Simulation summary

1. α-quartz SiO2(0001) with 9.7 geminal silanols per nm², etch step (*O)2SiF2 + HF(g) + HF(g) → (*O)SiF3 + *OH + HF(g) (HF breaking the Si-O back bond, with a second HF as the proton's relay), 1.44 nm² cell: r2SCAN+rVV10 (remark: the saddle covers only a later part of the step) zero-point correction to the activation barrier from the adsorbed state 0.00 eV, zero-point energy correction to the transition-state energy, relative to the separated reactants 0.17 eV
2. adsorbate-free Si(001)-(2×1) strained biaxially by +1.5% in the surface plane, reaction Si2H6(g) → Si2H5* + H* (dissociative adsorption) at the two atoms of one dimer (bare Si and bare Si), 2.44 nm² cell: r2SCAN+rVV10 zero-point energy correction to the activation energy from the adsorbed state -0.02 eV, zero-point energy correction to the transition-state energy relative to the separated reactants 0.00 eV, ZPE correction to the adsorption energy of the unreacted adsorbed state 0.02 eV, change in zero-point energy from the separated reactants to the product 0.04 eV